First-principles data

Task: estimate the transition-state theory on r²SCAN+rVV10 result for trimethylaluminium adsorbed on a full inhibitor layer of butanethiol (bound by BuSH → C4H9* + S* + ½ H2; 2.7 per nm²), less one molecule per cell, on bare W(110) (1.48 nm² cell, gas at 10 Pa) (remark: not checked against measurements; with estimated vibrations).
Answer: base-10 logarithm of the equilibrium fractional coverage of the intact adsorbate at 250 °C, without reactions 0.0

Task: estimate the transition-state theory on HSE06-D3(BJ)//r²SCAN+rVV10 result for (1,3-cyclohexadiene)(p-cymene)ruthenium adsorbed on SiOCH model surface of methylated a-SiO$_2$ (2.8 Si-CH$_3$/nm², 1.4 OH/nm²) (1.45 nm² cell, gas at 10 Pa) (remark: not checked against measurements; one patch of a glass that a learned potential made; the slab may have a lower form).
Answer: base-10 logarithm of the equilibrium fractional coverage of the intact adsorbate at 250 °C, without reactions -6.3

Task: estimate the transition-state theory on rev-vdW-DF2//r²SCAN+rVV10 result for dicarbonyl(methylcyclopentadienyl)(nitrosyl)molybdenum adsorbed on a full inhibitor layer of acetic acid (bound by AcOH → C2H3O2* + ½ H2; 5.6 per nm²) on bare TiN(100) (1.78 nm² cell, gas at 10 Pa) (remark: not checked against measurements; its electronic state is in doubt; with estimated vibrations).
Answer: base-10 logarithm of the equilibrium fractional coverage of the intact adsorbate at 250 °C, without reactions -10.9

Task: estimate the transition-state theory on rev-vdW-DF2//r²SCAN+rVV10 result for tricarbonyl(2,3-dimethylbutadiene)ruthenium adsorbed on a full inhibitor layer of butanethiol (bound by BuSH → C4H9S* + ½ H2; 6.1 per nm²), less one molecule per cell, on clean Cu(111) (1.48 nm² cell, gas at 10 Pa) (remark: not checked against measurements; with estimated vibrations).
Answer: base-10 logarithm of the equilibrium fractional coverage of the intact adsorbate at 250 °C, without reactions -10.4

Task: estimate the transition-state theory on ωB97M-V//r²SCAN+rVV10 result for tricarbonyl(trimethylenemethane)ruthenium adsorbed on a full inhibitor layer of butanoic acid (bound by nPrCOOH + NH2* → C4H7O2* + NH3; 4.3 per nm²) on a-Si$_3$N$_4$ surface bearing 4.3 NH$_2$ groups and 4.3 NH groups per nm² (1.16 nm² cell, gas at 10 Pa) (remark: not checked against measurements; one patch of a glass that a learned potential made; the slab has a lower form; with estimated vibrations).
Answer: base-10 logarithm of the equilibrium fractional coverage of the intact adsorbate at 250 °C, without reactions -8.5

Q: What does transition-state theory on optB88-vdW//r²SCAN+rVV10 give for 1-hexyne adsorbed on clean Mo(110) (1.12 nm² cell, gas at 10 Pa) (remark: not checked against measurements)?
A: The base-10 logarithm of the equilibrium fractional coverage of the intact adsorbate at 250 °C, without reactions is 0.0.

Q: What does transition-state theory on optB88-vdW//r²SCAN+rVV10 give for MoO2Cl2 adsorbed on amorphous HfO2 with 6.7 OH per nm² (1.19 nm² cell, gas at 10 Pa) (remark: not checked against measurements; one patch of a glass that a learned potential made)?
A: The base-10 logarithm of the equilibrium fractional coverage of the intact adsorbate at 250 °C, without reactions is 0.0.

Q: What does transition-state theory on HSE06-D3(BJ)//r²SCAN+rVV10 give for MoO2Cl2 adsorbed on a full inhibitor layer of ethanethiol (bound by EtSH + OH* → C2H5S* + H2O; 4.5 per nm²) on amorphous Al2O3 with 7.2 OH per nm² (1.11 nm² cell, gas at 10 Pa) (remark: not checked against measurements; one patch of a glass that a learned potential made; the slab has a lower form; with estimated vibrations)?
A: The base-10 logarithm of the equilibrium fractional coverage of the intact adsorbate at 400 °C, without reactions is -6.8.

Q: What does transition-state theory on rev-vdW-DF2//r²SCAN+rVV10 give for tetrakis(dimethylamido)hafnium adsorbed on a full inhibitor layer of chlorotrimethylsilane (bound by SiMe3Cl → SiC3H8Cl* + ½ H2; 1.9 per nm²), less one molecule per cell, on bare Ru(0001) (1.57 nm² cell, gas at 10 Pa) (remark: not checked against measurements; the inhibitors move aside, over an unknown barrier; the reference layer relaxed to a lower form; with estimated vibrations)?
A: The base-10 logarithm of the equilibrium fractional coverage of the intact adsorbate at 250 °C, without reactions is -3.1.

Task: estimate the transition-state theory on r²SCAN+rVV10 result for SiH3Cl adsorbed on buckled-dimer p(2×2) phase of the clean Si$_{0.5}$Ge$_{0.5}$ (100) face (1.22 nm² cell, gas at 10 Pa) (remark: not checked against measurements; one random arrangement of the alloy).
Answer: base-10 logarithm of the equilibrium fractional coverage of the intact adsorbate at 250 °C, without reactions -7.2

Task: estimate the transition-state theory on HSE06-D3(BJ)//r²SCAN+rVV10 result for MoO2Cl2 adsorbed on a full inhibitor layer of trimethoxy(propyl)silane (bound by Si(nPr)(OMe)3 + H* → SiC5H13O2* + CH4O; 2.0 per nm²), less one molecule per cell, on amorphous TiO2 with 4.1 OH per nm² (1.46 nm² cell, gas at 10 Pa) (remark: not checked against measurements; one patch of a glass that a learned potential made; with estimated vibrations).
Answer: base-10 logarithm of the equilibrium fractional coverage of the intact adsorbate at 400 °C, without reactions -2.4

Q: What does transition-state theory on optB88-vdW//r²SCAN+rVV10 give for butanethiol adsorbed on hydroxylated m-ZrO$_2$($\bar{1}$11) with 4.5 bridging OH/nm² (1.33 nm² cell, gas at 10 Pa) (remark: not checked against measurements; includes a rearrangement of the surface)?
A: The base-10 logarithm of the equilibrium fractional coverage of the intact adsorbate at 250 °C, without reactions is -2.9.

Task: estimate the transition-state theory on HSE06-D3(BJ)//r²SCAN+rVV10 result for trimethoxy(propyl)silane adsorbed on AlN(0001) with three NH$_2$ and one NH$_3$ per four surface Al atoms (1.00 nm² cell, gas at 10 Pa) (remark: not checked against measurements; the polar slab has an unscreened field).
Answer: base-10 logarithm of the equilibrium fractional coverage of the intact adsorbate at 250 °C, without reactions -7.2